DFT results

additional O atom in a-Ti₃₈B₂₅N₃₇, mean over cells, at the most stable site by r²SCAN (remark: a most stable site has a host atom moved to another place, and a lower one may have been missed; a learned potential made the glass) → distance from O to the nearest host atom 1.94 Å, coordination number of O 3.7